Calculated properties

BaIn8 in P4/mmm by DFT (r2SCAN) => solar absorptance of a flat surface 21 %, localized surface plasmon resonance quality factor −ε1/ε2 at 633 nm 1.08, R(633 nm) 79 %, visible light transmittance of a film 10 nm thick 16 %, reflectance contrast between polarisations at 633 nm 5 points
CaIn2Sn in P4/mmm by DFT (r2SCAN) => solar absorptance of a flat surface 19 %, localized surface plasmon resonance quality factor −ε1/ε2 at 633 nm 1.38, R(633 nm) 80 %, visible light transmittance of a film 10 nm thick 22 %, reflectance contrast between polarisations at 633 nm 7 points
Pd3In7 in Im-3m by DFT (r2SCAN) => solar absorptance of a flat surface 32 %, localized surface plasmon resonance quality factor −ε1/ε2 at 633 nm 0.39, R(633 nm) 68 %, visible light transmittance of a film 10 nm thick 15 %, reflectance contrast between polarisations at 633 nm 0 points, intermediate-to-maximum principal plasma frequency ratio 1
hexagonal ZrP in P63/mmc by DFT (r2SCAN) => solar absorptance of a flat surface 45 %, localized surface plasmon resonance quality factor −ε1/ε2 at 633 nm 0.14, R(633 nm) 54 %, reflectance contrast between polarisations at 633 nm 17 points, intermediate-to-maximum principal plasma frequency ratio 1
L21 Au2ZrIn by DFT (r2SCAN) => solar absorptance of a flat surface 42 %, localized surface plasmon resonance quality factor −ε1/ε2 at 633 nm 0.05, R(633 nm) 59 %, visible light transmittance of a film 10 nm thick 20 %
half-Heusler ZrPdBi by DFT (r2SCAN) => solar absorptance of a flat surface 54 %, localized surface plasmon resonance quality factor −ε1/ε2 at 633 nm 0.00, R(633 nm) 42 %, visible light transmittance of a film 10 nm thick 28 %
Pt4CuBi4 in P-6m2 by r²SCAN+rVV10 => solar absorptance of a flat surface 30 %
TaSeS in P3m1 by r²SCAN+rVV10 => solar absorptance of a flat surface 54 %, localized surface plasmon resonance quality factor −ε1/ε2 at 633 nm 0.32, R(633 nm) 50 %